Calculated properties

| crystal | space group | system | method | remark | result |
|---|---|---|---|---|---|
| Hf3AlB8 | P6/mmm | - | DFT (LDA) | - | shear modulus of elasticity 171 GPa; Young's modulus of elasticity 416 GPa |
| SrWO4 | P4/nbm | - | TASK | - | computed difference between the minimum direct gap and the fundamental gap with the TASK functional 0.00 eV |
| Ca7GaTa32O88 | P1 | - | DFT (r2SCAN) | - | volume 12.9 Å^3/atom |
| CsAlO2 | Fd-3m | - | r2SCAN+rVV10, averaged at 300 K | - | average effective mass of holes 1.95 m_0 |
| double perovskite Sr2NiUO6 | - | - | HSEsol | - | ΔHf -2.95 eV per atom |
| TiV4W | C2/m | (30-1) surface | DFT (r2SCAN) | - | vacuum work function 3.72 eV |
| Ni5MnO4(BO3)2 | Pmc2_1 | - | r2SCAN+U | the magnetic order is undecided | magnetic moment per atom 0.28 μB/atom |
| Y4TiN5 | I4/mmm | - | DFT (r2SCAN) | - | volume 13.7 Å^3/atom |
| Ca3Tl5 | Cmcm | - | r2SCAN+rVV10 | - | shear modulus of elasticity 15 GPa; Young's modulus of elasticity 40 GPa |
| Gd24InGa7O48 | Cm | - | hybrid DFT (HSE06) | - | computed VBM–CBM gap 4.99 eV |
| SrAl12 | I4/mmm | - | DFT (r2SCAN) | - | volume 18.0 Å^3/atom |
| RuIr8As23(010) surface | Pm | - | DFT (r2SCAN) | - | γ_surf 1.16 J m⁻² |